crystal, case, method, remark, result
O-decorated V_N near the interface between Al2O3 and GaN(0001), "N-face GaN(000-1)/Al2O3, interface no. 2, 6.2 Å on the GaN side", r²SCAN, one site in one model; not checked against measurements, binding energy (positive if bound) relative to a free O atom (charge +1 before and after) 8.21 eV; binding energy (positive if bound) relative to a free O atom (Fermi level at the VBM of GaN) 8.21 eV; binding energy (positive if bound) relative to a free O atom (Fermi level at mid-gap of GaN) 8.21 eV; binding energy (positive if bound) relative to a free O atom (Fermi level at the CBM of GaN) 8.19 eV
Ge dangling bond (backed by three O) with added O near the interface of GeO2 on Ge(001), 3.6 Å from interface 2 on the amorphous GeO2 side, r²SCAN, "one site in one model; the site was built around H, so may be tight; a lower structure may be missing; the passivant also bonds to other atoms; its rebonding leaves an atom further out short of a bond; not checked against measurements", binding energy (positive if bound) relative to a free O atom (charge -1 before and after) 5.49 eV
an N vacancy with added O near the interface of SiO2 on Si3N4 (model 2), 0.0 Å into the amorphous Si3N4 from interface 1, r²SCAN, one site in one model; not checked against measurements, binding energy (positive if bound) relative to a free O atom (charge 0 before and after) 7.67 eV; binding energy (positive if bound) relative to a free O atom (charge -1 before and after) 7.56 eV; binding energy (positive if bound) relative to a free O atom (Fermi level at mid-gap of amorphous Si3N4) 7.67 eV; binding energy (positive if bound) relative to a free O atom (Fermi level at the CBM of amorphous Si3N4) 7.56 eV
a regular As-As bond with added O near the interface of Al2O3 on As-terminated In0.5Ga0.5As(001), "1.2 Å into the In0.5Ga0.5As from interface 1, the upper As-terminated (001) face of In0.5Ga0.5As against Al2O3", r²SCAN, one site in one model; the passivant doesn't stay bonded at the defect; the defect moves or rebonds away from this site; not checked against measurements, binding energy (positive if bound) relative to a free O atom (Fermi level at the VBM of In0.5Ga0.5As) 5.38 eV; binding energy (positive if bound) relative to a free O atom (Fermi level at mid-gap of In0.5Ga0.5As) 5.57 eV; binding energy (positive if bound) relative to a free O atom (Fermi level at the CBM of In0.5Ga0.5As) 5.77 eV
SiO2 on Si0.75Ge0.25(110) with the in-plane lattice parameter of the Si0.75Ge0.25 fixed to that of Si, "Si dangling bond (backed by three Si, a centre of the Pb family) with added O near the interface, within Si0.75Ge0.25, 0.8 Å from interface no. 2", HSE06, "one site in one model; the site was built around H, so may be tight; a lower structure may be missing; the passivant also bonds to other atoms; the defect moves or rebonds away from this site; not checked against measurements", binding energy (positive if bound) relative to a free O atom (charge +1 before and after) 6.09 eV; binding energy (positive if bound) relative to a free O atom (charge 0 before and after) 5.73 eV; binding energy (positive if bound) relative to a free O atom (Fermi level at the VBM of Si0.75Ge0.25) 6.05 eV; binding energy (positive if bound) relative to a free O atom (Fermi level at mid-gap of Si0.75Ge0.25) 5.73 eV; binding energy (positive if bound) relative to a free O atom (Fermi level at the CBM of Si0.75Ge0.25) 5.69 eV
"a C dangling bond (backed by three C, a C on a Si site of the top layer) with added O near the interface of SiO2 on the polar faces of 4H-SiC (model 4)", "1.1 Å into the 4H-SiC from interface 1, the Si face, (0001), of 4H-SiC against SiO2", HISS, "one site in one model; the site was built around H, so may be tight; a lower structure may be missing; the defect moves or rebonds away from this site; its depth differs with its charge; not checked against measurements", binding energy (positive if bound) relative to a free O atom (charge -1 before and after) 6.11 eV; binding energy (positive if bound) relative to a free O atom (Fermi level at the CBM of 4H-SiC) 5.83 eV
Si dangling bond (backed by two Si and one O) with added O near the interface of HfO2/SiO2 on Si(001), "d = 0.6 Å into Si, interface 1: upper Si(001)/SiO2", HISS, "one site in one model; the site was built around H, so may be tight; a lower structure may be missing; the passivant also bonds to other atoms; the defect moves or rebonds away from this site; not checked against measurements", binding energy (positive if bound) relative to a free O atom (charge +1 before and after) 6.80 eV; binding energy (positive if bound) relative to a free O atom (Fermi level at the VBM of Si) 6.80 eV; binding energy (positive if bound) relative to a free O atom (Fermi level at mid-gap of Si) 6.60 eV